Simulation summary

Task: estimate the transition-state theory with Eckart tunneling on CCSD(T)//ωB97X-D3(BJ) result for the gas-phase formation of SiH2ClN(CH3)2 and BHCl2 from SiH3N(CH3)2 and BCl3 via ligand exchange (remark: not checked against measurements).
Answer: log10 of the high-pressure-limit rate constant (cm³ molecule⁻¹ s⁻¹) at 100 °C -22.3, log10 of the high-pressure-limit rate constant (cm³ molecule⁻¹ s⁻¹) at 200 °C -20.8, log10 of the high-pressure-limit rate constant (cm³ molecule⁻¹ s⁻¹) at 300 °C -19.8 and log10 of the high-pressure-limit rate constant (cm³ molecule⁻¹ s⁻¹) at 400 °C -19.1

Q: What does transition-state theory with Eckart tunneling on r2SCAN-D4//ωB97X-D3(BJ) give for the gas-phase silylation Zn(C2H5)2 + SiHCl3 → Zn(SiCl3)(C2H5) + C2H6 (remark: not checked against measurements)?
A: The log10 of the high-pressure-limit rate constant (cm³ molecule⁻¹ s⁻¹) at 100 °C is -31.0, the log10 of the high-pressure-limit rate constant (cm³ molecule⁻¹ s⁻¹) at 200 °C is -27.7, the log10 of the high-pressure-limit rate constant (cm³ molecule⁻¹ s⁻¹) at 300 °C is -25.5 and the log10 of the high-pressure-limit rate constant (cm³ molecule⁻¹ s⁻¹) at 400 °C is -23.9.

Q: What does transition-state theory with Eckart tunneling on PBE0-D3(BJ)//ωB97X-D3(BJ) give for the gas-phase ligand exchange via proton transfer TaF5 + HN(CH3)2 → Ta(N(CH3)2)F4 + HF (remark: the same calculation in ωB97M-V missed its lab check on rates; the pair may be trapped as a complex)?
A: The log10 of the high-pressure-limit rate constant (cm³ molecule⁻¹ s⁻¹) at 100 °C is -19.9, the log10 of the high-pressure-limit rate constant (cm³ molecule⁻¹ s⁻¹) at 200 °C is -18.5, the log10 of the high-pressure-limit rate constant (cm³ molecule⁻¹ s⁻¹) at 300 °C is -17.6 and the log10 of the high-pressure-limit rate constant (cm³ molecule⁻¹ s⁻¹) at 400 °C is -16.9.

Task: estimate the transition-state theory with Eckart tunneling on ωB97M-V//ωB97X-D3(BJ) result for the gas-phase ligand exchange Al(CH3CH(CH3)O)(CH3)2 + SiH2Cl2 → Al(CH3CH(CH3)O)(CH3)Cl + SiH2ClCH3 (remark: not checked against measurements).
Answer: log10 of the high-pressure-limit rate constant (cm³ molecule⁻¹ s⁻¹) at 100 °C -26.2, log10 of the high-pressure-limit rate constant (cm³ molecule⁻¹ s⁻¹) at 200 °C -24.1, log10 of the high-pressure-limit rate constant (cm³ molecule⁻¹ s⁻¹) at 300 °C -22.7 and log10 of the high-pressure-limit rate constant (cm³ molecule⁻¹ s⁻¹) at 400 °C -21.7

Q: What does transition-state theory with Eckart tunneling on r2SCAN-D4//ωB97X-D3(BJ) give for the gas-phase reaction HfCpCl3 + cyclo[NHSiH2NHSiH2] → Hf(cyclo[NSiH2NHSiH2])CpCl2 + HCl (second reactant: a molecular model of a silazane ring of two Si; surface modeled: silicon nitride) (remark: not checked against measurements; a structure keeps a stray imaginary mode; a lower saddle may exist)?
A: The log10 of the high-pressure-limit rate constant (cm³ molecule⁻¹ s⁻¹) at 100 °C is -22.0, the log10 of the high-pressure-limit rate constant (cm³ molecule⁻¹ s⁻¹) at 200 °C is -20.7, the log10 of the high-pressure-limit rate constant (cm³ molecule⁻¹ s⁻¹) at 300 °C is -19.8 and the log10 of the high-pressure-limit rate constant (cm³ molecule⁻¹ s⁻¹) at 400 °C is -19.2.

Task: estimate the transition-state theory with Eckart tunneling on r2SCAN-D4//ωB97X-D3(BJ) result for the gas-phase silylation Pt(CH3)3Cp + Si2H6 → Pt(SiH3)(CH3)2Cp + SiH3CH3 (remark: not checked against measurements; part of the path wasn't followed, so the barrier may be higher).
Answer: log10 of the high-pressure-limit rate constant (cm³ molecule⁻¹ s⁻¹) at 100 °C -33.7, log10 of the high-pressure-limit rate constant (cm³ molecule⁻¹ s⁻¹) at 200 °C -30.0, log10 of the high-pressure-limit rate constant (cm³ molecule⁻¹ s⁻¹) at 300 °C -27.5 and log10 of the high-pressure-limit rate constant (cm³ molecule⁻¹ s⁻¹) at 400 °C -25.7

Task: estimate the transition-state theory with Eckart tunneling on PBE0-D3(BJ)//ωB97X-D3(BJ) result for the abstraction reaction SiH2Cl2 + CH3 → SiH2Cl + CH3Cl in the gas phase.
Answer: log10 of the high-pressure-limit rate constant (cm³ molecule⁻¹ s⁻¹) at 100 °C -28.4, log10 of the high-pressure-limit rate constant (cm³ molecule⁻¹ s⁻¹) at 200 °C -24.8, log10 of the high-pressure-limit rate constant (cm³ molecule⁻¹ s⁻¹) at 300 °C -22.5 and log10 of the high-pressure-limit rate constant (cm³ molecule⁻¹ s⁻¹) at 400 °C -20.9

Task: estimate the transition-state theory with Eckart tunneling on ωB97M-V//ωB97X-D3(BJ) result for the gas-phase abstraction SiH2Cl2 + NH2 → SiHCl2 + NH3.
Answer: log10 of the high-pressure-limit rate constant (cm³ molecule⁻¹ s⁻¹) at 100 °C -14.8, log10 of the high-pressure-limit rate constant (cm³ molecule⁻¹ s⁻¹) at 200 °C -14.4, log10 of the high-pressure-limit rate constant (cm³ molecule⁻¹ s⁻¹) at 300 °C -14.0 and log10 of the high-pressure-limit rate constant (cm³ molecule⁻¹ s⁻¹) at 400 °C -13.8

Q: What does transition-state theory with Eckart tunneling on PBE0-D3(BJ)//ωB97X-D3(BJ) give for the gas-phase metathesis of TaI5 with SiH3N(CH3)2 to form Ta(N(CH3)2)I4 and SiH3I (remark: not checked against measurements)?
A: The log10 of the high-pressure-limit rate constant (cm³ molecule⁻¹ s⁻¹) at 100 °C is -21.6, the log10 of the high-pressure-limit rate constant (cm³ molecule⁻¹ s⁻¹) at 200 °C is -20.6, the log10 of the high-pressure-limit rate constant (cm³ molecule⁻¹ s⁻¹) at 300 °C is -19.9 and the log10 of the high-pressure-limit rate constant (cm³ molecule⁻¹ s⁻¹) at 400 °C is -19.3.

Task: estimate the transition-state theory with Eckart tunneling on PBE0-D3(BJ)//ωB97X-D3(BJ) result for the gas-phase ligand exchange via proton transfer TaF5 + (CH3)2NNH2 → Ta(CH3N(CH3)NH)F4 + HF (remark: the same calculation in ωB97M-V missed its lab check on rates; the pair may be trapped as a complex).
Answer: log10 of the high-pressure-limit rate constant (cm³ molecule⁻¹ s⁻¹) at 100 °C -15.4, log10 of the high-pressure-limit rate constant (cm³ molecule⁻¹ s⁻¹) at 200 °C -15.4, log10 of the high-pressure-limit rate constant (cm³ molecule⁻¹ s⁻¹) at 300 °C -15.3 and log10 of the high-pressure-limit rate constant (cm³ molecule⁻¹ s⁻¹) at 400 °C -15.3

Task: estimate the transition-state theory with Eckart tunneling on ωB97M-V//ωB97X-D3(BJ) result for the gas-phase reaction HfCpCl3 + HOSiH2OSiH2OH → Hf(OSiH2OSiH2OH)CpCl2 + HCl (path: proton relay through the neighboring OH; second reactant: a molecular model of a pair of neighbouring silanols; surface modeled: silica) (remark: not checked against measurements; the direct proton transfer may be lower).
Answer: log10 of the high-pressure-limit rate constant (cm³ molecule⁻¹ s⁻¹) at 100 °C -17.9, log10 of the high-pressure-limit rate constant (cm³ molecule⁻¹ s⁻¹) at 200 °C -17.8, log10 of the high-pressure-limit rate constant (cm³ molecule⁻¹ s⁻¹) at 300 °C -17.8 and log10 of the high-pressure-limit rate constant (cm³ molecule⁻¹ s⁻¹) at 400 °C -17.7

Q: What does transition-state theory with Eckart tunneling on PBE0-D3(BJ)//ωB97X-D3(BJ) (ωB97X-V for some structures) give for the gas-phase formation of WHF5 and BH2F from WF6 and BH3 via ligand exchange (remark: not checked against measurements)?
A: The log10 of the high-pressure-limit rate constant (cm³ molecule⁻¹ s⁻¹) at 100 °C is -16.6, the log10 of the high-pressure-limit rate constant (cm³ molecule⁻¹ s⁻¹) at 200 °C is -15.8, the log10 of the high-pressure-limit rate constant (cm³ molecule⁻¹ s⁻¹) at 300 °C is -15.2 and the log10 of the high-pressure-limit rate constant (cm³ molecule⁻¹ s⁻¹) at 400 °C is -14.7.